DFT results

tetragonal Sn$_{2}$GaZnBa (I4mm) / r²SCAN / calculated band gap: 0.00 eV
Ti5Ga2C3 (R-3m) / r2SCAN, from the optical spectrum / plasma energy of the free electrons: 3.58 eV
rhombohedral GaRu$_{3}$Y$_{2}$ (R$\bar{3}$m) / r²SCAN (remark: the magnetic order is undecided) / largest atomic moment: 0.85 μB / magnetisation: 0.22 T / size of the spin polarisation at Fermi level: 15 % / lead of parallel spins over the best other order: 3.2 meV per magnetic atom
trigonal NiCs$_{2}$P (P$\bar{3}$m1) / r2SCAN+rVV10 / calculated band gap: 0.00 eV
CsPd2Bi4 (P4/mmm) / r2SCAN+rVV10 / volume: 31.9 Å³/atom
Sc3Ni2PtBi3 (I-4m2) / r2SCAN+rVV10 / density: 9.58 g/cm³ / energy above competing phases: 12 meV/atom / cohesive energy: 4.84 eV/atom
trigonal WZr$_{2}$C$_{2}$P (P3m1) / r²SCAN / density: 8.43 g/cm³ / cohesive energy: 7.01 eV/atom / states at Fermi level: 0.513 per eV per atom
hexagonal Ru$_{3}$Y$_{3}$GeAs$_{2}$ (P$\bar{6}$2m) / r²SCAN / calculated band gap: 0.00 eV